At the r²SCAN, for the best-conducting or the mean polarisation level, Sr2Mg17 in R-3m shows an energy of the lowest plasmon for the best-conducting or the mean polarisation of 10.37 eV.